Crystal  Symmetry  Theory  Mean distance from the Bi site to its 12 nearest neighbours [Å]
AgCu4NiBi2  Pm  DFT (r2SCAN)  3.090